Calculated properties

At the DFT (PBEsol) level, Sr-122 [I4/mmm] shows a total magnetic moment per atom of 0.00 μB/atom.